First-principles data

r2SCAN run on MgP2 (Pna21) (remark: signs depend on the cell's orientation) finished: piezoelectric stress coefficient e15 = -0.11 C/m2, piezoelectric stress coefficient e24 = 0.09 C/m2, piezoelectric stress coefficient e31 = -0.12 C/m2, piezoelectric stress coefficient e32 = 0.00 C/m2, piezoelectric stress coefficient e33 = -0.04 C/m2
r2SCAN run on CdGe2MgP4 (I-4) (remark: signs depend on the cell's orientation) finished: NLO coefficient d14 = 85.4 pm/V, NLO coefficient d31 = 3.83 pm/V
r2SCAN+rVV10 run on GeO4Pt (C2/m), absolute temperature 300 K finished: upper cut-off frequency enclosing 50% of the integrated spectral thermal conductivity κ(ω) = 83 cm⁻¹, upper cut-off frequency enclosing 90% of the integrated spectral thermal conductivity κ(ω) = 196 cm⁻¹
r2SCAN + spin-orbit coupling run on BaGe (Cmcm), electrons (remark: The undoped crystal's own electrons and holes change the coefficient by 10 μV/K or more up to 10²¹ per cm³ at 300 K, up to 10²¹ at 600 K and up to 10²¹ at 900 K, and the second set's often at heavier doping and lower temperature too. Those values hang on the overlap, and on giving electrons and holes the same relaxation time. r2SCAN can close a real gap. HSE06 gives these bands no gap) finished: S (600 K, doping 1e+18 cm⁻³) = -14 μV/K, S (600 K, doping 1e+19 cm⁻³) = -14 μV/K, S (600 K, doping 1e+20 cm⁻³) = -17 μV/K, S (600 K, doping 1e+21 cm⁻³) = -37 μV/K
r2SCAN+rVV10 run on InGa7Sb8 (F-43m), at 600 K finished: lattice thermal conductivity = 8.9 W/m·K, monoisotopic lattice thermal conductivity = 9.0 W/m·K, lattice thermal conductivity at a grain size of 100 nm = 4.2 W/m·K, lattice thermal diffusivity αL = 6.4 mm²/s, isochoric heat capacity per unit volume = 1.40 MJ/(m³ K), heat-capacity-weighted anharmonic linewidth (% of frequency) = 1.4
r2SCAN run on cerium oxytelluride (I4/mmm) finished: minimum cerium–oxygen bond distance d_min = 2.36 angstrom, minimum cerium–tellurium bond distance d_min = 3.54 angstrom
r2SCAN + spin-orbit coupling run on Sr4Ta2O9 (P63/m), electrons finished: S (600 K, doping 1e+18 cm⁻³) = -628 μV/K, S (600 K, doping 1e+19 cm⁻³) = -431 μV/K, S (600 K, doping 1e+20 cm⁻³) = -242 μV/K, S (600 K, doping 1e+21 cm⁻³) = -93 μV/K
HSE06 + spin-orbit coupling run on AsBiCa2O6 (Cmc21), mobile holes (h⁺) (remark: The holes are so heavy that they may hop rather than move in bands, which the calculation assumes) finished: S (600 K, doping 1e+18 cm⁻³) = 788 μV/K, S (600 K, doping 1e+19 cm⁻³) = 590 μV/K, S (600 K, doping 1e+20 cm⁻³) = 391 μV/K, S (600 K, doping 1e+21 cm⁻³) = 190 μV/K